HSE06 on r2SCAN geometries gives an O atom (bonded to 1 In and 2 Ga; 3.20 Å from the defect) at an O vacancy (charge 0; the missing O was bonded to 1 Ga and 3 Zn; nearest metals Ga at 1.6 Å, Zn at 1.7 Å, Zn at 1.8 Å, Zn at 2.7 Å and Zn at 3.0 Å) in amorphous phase of In-Ga-Zn-O with 1:3:6 cation stoichiometry (remark: such values missed their lab check; a learned potential made the glass) a ¹⁷O NMR quadrupolar coupling parameter C_Q of 5.19 MHz.

LAK ΔSCF on r2SCAN geometries predicts that a metal with a share of the trapped electrons at interstitial H (charge -1; with two electrons trapped on metals) in amorphous phase of In-Ga-Zn-O with 3:1:2 cation stoichiometry (remark: not checked against measurements; a learned potential made the glass; without the cell's charged background, about 0.2 eV higher per unit of positive charge; most sites may ionize in a larger cell; some sites include a lasting rearrangement of the glass; most sites are probably less stable than at charge +1) has a Ga 2p binding energy minus its mean value in the defect-free film (averaged over 7 Ga sites) of -0.69 eV, a lowest Ga 2p binding energy shift among 7 Ga sites with respect to the Ga average in the defect-free film of -1.06 eV and a Ga 2p core-level binding energy shift relative to the Ga average in the defect-free film (maximum over 7 sites where the atom is Ga) of -0.29 eV.

HSE06 hybrid DFT predicts that an O vacancy with added H near the interface of Al2O3 on As-terminated GaAs(001) (1.8 Å into the amorphous Al2O3 from interface 1, the upper As-terminated (001) face of GaAs against Al2O3) (remark: one site in one model; one charge is only metastable; its depth differs with its charge; this method missed its lab check) has a Fermi level position above the GaAs VBM where the stable charge state changes between 0 and -1 of -0.33 eV.

harmonic transition-state theory on optB88-vdW//rev-vdW-DF2 predicts that the reaction Al(Me-amd)I2* → Al(Me-amd)I* + I* on Al/Cu-terminated η2-CuAl(001) (axes b < c < a) (Me-amd: N,N'-dimethylacetamidinate) (remark: the same calculation in rev-vdW-DF2 missed its lab check on barriers) has a log10(kf/s⁻¹) at 200 °C of 11.0, a log10(kf/s⁻¹) at 300 °C of 11.2, a log10(kf/s⁻¹) at 400 °C of 11.4, a 300 °C reverse rate constant per site at unit coverages, log10(k/s⁻¹) of 9.0 and a base-10 logarithm of the reactive sticking coefficient at 300 °C of 0.0.

rev-vdW-DF2 gives Si2H6 on Cl/Ir(111) at an Cl precoverage of 7.8 atoms/nm² (1.03 nm² cell) (remark: the layer rearranges into a higher form than its reference, and a lower one may exist; a pose with a barely broken bond is lower; an adsorbed state may be short-lived; it may split as it lands; the search may have missed a lower arrangement of the layer) a d(Si_ads–Ir_surf), shortest of 2.53 Å, a d(H_ads–Ir_surf), shortest of 1.63 Å, a max. Si-H bond length (adsorbate) of 1.80 Å and a Si-Si bond length of the adsorbed species of 2.37 Å.

ωB97X-D3(BJ) gives gaseous TaH(NH2)2Cp2 a μ of 1.44 D.

PBEsol ΔSCF on r2SCAN+rVV10 geometries predicts that a Co atom (in a molecule with no bond to the surface; bonded to 5 C and Co; one of 2 alike) of intact adsorbed dicobalt hexacarbonyl tert-butylacetylene on (0001) face of beta-Si3N4 bearing 6.0 NH2 and 6.0 NH species per square nanometre (coverage 0.67 per nm²) (remark: its lab check passed, but had no case like this; its calibration, in a metal, may not carry over; less sure, as electrons probably drifted into a level that the hole pulls down; less sure for a transition metal in a compound) has a binding energy Eb of the cobalt 2p3/2 level with respect to the vacuum level of the surface without adsorbates (calibrated to one measured line) of 785.79 eV.

r2SCAN-D4//ωB97X-D3(BJ) predicts that the product complex of the gas-phase abstraction Sb(N(CH3)2)3 + O → Sb(CH3NCH2)(N(CH3)2)2 + OH (triplet) (remark: not checked against measurements) has a ΔH_298 with respect to the isolated reactants of -251.2 kJ/mol.

PBEsol on r2SCAN geometries predicts that an extra Ga atom in amorphous Ta50Si20N30 (relaxed from the largest voids, mean over sites) (remark: the same calculation in r2SCAN missed its lab check; a learned potential made the glass; single hops understate the barrier to diffusion) has a migration barrier of the lowest-energy single hop, relative to its starting site of 1.29 eV and a solution energy at the saddle point of the lowest-barrier hop, relative to bulk Ga of 2.01 eV.

HSE06 ΔSCF on r2SCAN+rVV10 geometries predicts that an O atom (bonded to C, and to Al of the surface) of intact adsorbed acetylacetone (enol) on AlN(0001) with 0.75 F per top-layer Al atom (coverage 1.00 per nm²) (remark: not checked against measurements; the slab has an unscreened polarization field; a bond of the surface opens) has a ΔBE(O 1s) relative to gas-phase acacH (O bonded to C) of 1.42 eV.

rev-vdW-DF2//r2SCAN+rVV10 predicts that the etch reaction GaF3(s) + 3 NH3(g) → Ga(NH2)3(g) + 3 HF(g) of bulk GaF3 in R-3c (remark: only r2SCAN+rVV10 has a lab check's verdict) has an overall reaction energy per atom removed of 3.56 eV.

RPBE//rev-vdW-DF2 predicts that the reaction Hf(CH3O)(MeCp)2* → Hf(MeCp)2* + CH3O* on Hf/N-terminated HfN(100) has a barrier height from the adsorbed reactant to the transition state of 0.80 eV.

LDA on r2SCAN+rVV10 geometries predicts that a freestanding (010)-oriented film of θ-phase Al2O3 (C2/m, 10 cation layers thick) (indexed on a 11.8 × 2.9 × 5.6 Å cell, with 3 HF taken up on each face per 64 Å² cell) (remark: not checked against measurements; sensitive to the arrangement of H) has a magnitude of the vacuum potential step across the slab of 0.00 eV.

HSE06 hybrid DFT predicts that Cu on Hf's site in HfSiO4 in I41/amd (net spin 3 μB at charge 0 and 2 μB at charge -1) (remark: the same atoms are lower as another defect; the spin is unsure; such barriers missed their lab check, and real ones can be far lower) has a Marcus barrier height for hole trapping at the defect with charge -1 of 0.00 eV.

PBEsol on HSE06 geometries gives a substitutional Pt atom in Ge (at the measured lattice, charge -1, spin 1/2, about Cs symmetry, nucleus: Ge with 4 Ge at 2.45 to 2.49 Å, 3.85 Å from the atom with the most spin, mean of 2 alike) (remark: not a gapped ground state in this method; sensitive to the k-mesh; rough, as it's sensitive to the k-mesh; the isotropic part lacks core polarization) an isotropic ⁷³Ge hyperfine constant of -8.19 MHz and an anisotropic ⁷³Ge hyperfine coupling constant b (A∥ = a + 2b) of -0.48 MHz.

RPBE on r2SCAN geometries predicts that substitutional Ga on the C site in HfC in No. 225 (remark: not checked against measurements) has a defect formation energy of dissolved Ga, carbon chemical potential from diamond, Ga from its bulk of 3.89 eV.

binary-encounter-Bethe (BEB) theory on G0W0 levels//ωB97X-D3(BJ) gives gaseous Mo(iPr)F5 (name: pentafluoro(isopropyl)molybdenum) (remark: not checked against measurements) an electron-impact ionisation rate coefficient for Maxwellian electrons at kT = 2 eV of 1.2e-16 m³/s, an electron-impact ionisation rate coefficient for Maxwellian electrons at kT = 3 eV of 1.5e-15 m³/s, an electron-impact ionisation rate coefficient for Maxwellian electrons at kT = 5 eV of 1.4e-14 m³/s and an electron-impact ionisation rate coefficient for Maxwellian electrons at kT = 10 eV of 9.3e-14 m³/s.

r2SCAN meta-GGA predicts that an extra Au atom in amorphous La2O3 (charge 0, mean over cells' lowest sites) (remark: this method missed its lab check; a learned potential made the glass; charge or spin leaves the guest in some cells) has a distance from Au to its nearest neighbor of 2.09 Å.

r2SCAN-D4/SMD//B3LYP-D4 gives the cleavage of the Ta–O bond by aqueous OH⁻ in the TaO(OH)2-OTaO(OH)2 cluster model of Ta2O5 (4 further explicit waters, etchant at 1 mol/L, hydrolysis) (remark: this method missed its lab check; includes the metal's uptake of water; the metal may hold too few waters; forms with a further bridge, which can be much lower, were left out) a Gibbs free energy of association of the separated reactants into the reactant complex at 25 °C of -142.9 kJ/mol, an activation free energy ΔG‡ for breaking the Ta-O bond at 25 °C (referenced to infinitely separated reactants) of -86.5 kJ/mol and a Gibbs free energy change from the separated reactants to the product complex at 25 °C of -112.2 kJ/mol.

RPBE//r2SCAN+rVV10 predicts that the ligand transfer F* + AlCl(CH3)2 → CH3* + AlFCl(CH3), which hands CH3 to a top Sc atom (originally bonded to 6 F) on hexacoordinate site on the (100) face of ScF3 (1.62 nm² cell) (remark: not checked against measurements) has an energy of the most stable bound state found, relative to the separated reactants of -0.92 eV and an energy of the separated products relative to the most strongly bound state found of 1.65 eV.

HSE06 hybrid DFT gives Si on C's site next to a vacancy of C in 4H-SiC in P63mc (on the hexagonal site of C and the quasi-cubic site of C, net spin 1 μB at charge +1 and 0 μB at charge 0, in a metastable form at charge +1) a mass-weighted structural difference ΔQ = (Σ mi ΔR_i²)^½ between charge states +1 and 0 of 1.85 amu^½ Å and a peak atomic displacement for the +1/0 charge-state pair of 0.20 Å.

LDA on PBEsol geometries gives a random distribution of Ag on the Ti sublattice of TiSi2 in No. 70 (11.9 per 100 lattice sites, or 36% of the Ti sites) a N(EF) of 0.38 states/(eV atom).

ωB97X-D3(BJ) predicts that the transition state of the gas-phase ligand exchange SiH2I2 + Si(CH3)3(N(CH3)2) → SiHI2N(CH3)2 + SiH(CH3)3 (singlet path) has a bond-breaking Si···H distance of 1.69 Å, a Mayer bond order of the scissile silicon–hydrogen bond of 0.41, a bond-breaking Si···N distance of 2.13 Å, a Mayer bond order of the scissile silicon–nitrogen bond of 0.48, an incipient Si–N bond distance of 1.81 Å and a Mayer bond order between the bond-forming Si and N atoms of 0.87.

LAK on r2SCAN geometries gives SiGe (space group F-43m) doped with 3.7×10²⁰ cm⁻³ Cd occupying 1.56% of the Ge sublattice (ordered alloy, periodic array of neutral dopants, at the undoped r2SCAN lattice, no spin-orbit coupling) (remark: not checked against measurements; its carriers are neither clearly free nor bound; the valence band edge is ill-defined) a calculated mean energy of the minority-spin in-gap impurity band above the valence band maximum of 0.20 eV, a calculated lowest energy of the in-gap impurity band in the minority-spin channel with respect to the valence band edge of 0.03 eV, a calculated upper edge of the minority-spin impurity band in the gap, measured from the valence band maximum of 0.38 eV, a degree of filling of the minority-spin dopant band in the forbidden gap of 19 %, a degree of localisation on Cd of the minority-spin impurity band in the gap of 16 % and a contribution of the atoms neighboring Cd to the minority-spin in-gap impurity band of 25 %.